DFT results

When Mg3Ru2In5 (Pmm2, no. 25) is calculated with r²SCAN, the volume per atom is 21.5 A^3/atom.
When the (0001) Li2Mg3VMo6N12 surface (P-31m, no. 162) is calculated with r²SCAN, the surface energy is 2.04 J/m2.
We ran r²SCAN on W2FePd (P4/mmm, no. 123) and found that its net magnetization is 0.00 μ_B/atom.
When Ta2VO6 (Pbcn, no. 60) is calculated with r²SCAN, the net magnetization is 0.00 μ_B/atom.
We ran r²SCAN on TaVGe2 (P21/m, no. 11) and found that its density is 9.33 g/cc, its ΔE vs. competing phases is 248 meV per atom, its cohesive energy (E_coh) is 5.20 eV per atom and its N(E_F) is 0.59 per eV per atom.
When BaCdAlF7 (P21/c, no. 14) is calculated with r²SCAN, the net magnetization is 0.00 μ_B/atom.
When Li2Mn3Si3O10 (C2/c) is calculated with HSE, the net magnetization is 0.00 μ_B/atom.
We ran r²SCAN on Cr5B4 (P6/mmm) and found that its heat of formation is -0.31 eV per atom.
When BaZnSnSe4 (P4/nbm, no. 125) is calculated with r²SCAN, the density is 4.98 g/cc, the ΔE vs. competing phases is -6 meV per atom and the cohesive energy (E_coh) is 3.56 eV per atom. In experiments on BaZnSnSe4 (orthorhombic), the density is 5.081 g/cm³ (calculated from X-ray cell).
When MgHf2Ta2C2 (P-3m1) is calculated with r²SCAN, the density is 11.38 g/cc, the ΔE vs. competing phases is 45 meV per atom, the cohesive energy (E_coh) is 7.11 eV per atom and the N(E_F) is 0.30 per eV per atom.
When Pd9Te (P4/nmm) is calculated with r²SCAN, the density is 11.53 g/cc, the ΔE vs. competing phases is 46 meV per atom, the cohesive energy (E_coh) is 4.00 eV per atom and the N(E_F) is 1.09 per eV per atom.
We ran r²SCAN on ErMo3 (Pmc21, no. 26) and found that its density is 9.93 g/cc, its ΔE vs. competing phases is 48 meV per atom and its N(E_F) is 0.67 per eV per atom.
When V3Sn2 (R-3m, no. 166) is calculated with r²SCAN, the volume per atom is 18.6 A^3/atom.
When CeTiGe2 (Pbcm, no. 57) is calculated with r²SCAN, the volume per atom is 21.0 A^3/atom.
We ran r²SCAN on rocksaline MgWN2 and found that its net magnetization is 0.00 μ_B/atom.
We ran r²SCAN on Ga7C (P2/m, no. 10) and found that its theoretical E_gap is 0.00 eV.
When K5HfO3N (Pbca, no. 61) is calculated with r²SCAN, the heat of formation is -1.56 eV per atom.
We ran r²SCAN on TlYbZnCl7 (P-1, no. 2) (remark: the magnetic order is undecided) and found that its net magnetization is 0.10 μ_B/atom.
When Ti4Fe7CuSn2Ge2 (Cmm2, no. 35) is calculated with r²SCAN, the heat of formation is -0.17 eV per atom.
We ran r²SCAN on Fe3Co2Si3 (I-42d) and found that its heat of formation is -0.31 eV per atom.
We ran r²SCAN on Zr3V5Bi (Ama2, no. 40) (remark: the magnetic order is undecided) and found that its net magnetization is 0.14 μ_B/atom.
We ran r²SCAN on Ti15CrGa8 (P-6m2, no. 187) and found that its volume per atom is 16.0 A^3/atom.
We ran r²SCAN on Fe3Ga5O12 (P-6m2, no. 187) and found that its volume per atom is 10.4 A^3/atom.
We ran r²SCAN on YCoIn2 (Pmma) and found that its density is 7.29 g/cc, its ΔE vs. competing phases is 82 meV per atom, its cohesive energy (E_coh) is 3.77 eV per atom and its N(E_F) is 0.54 per eV per atom.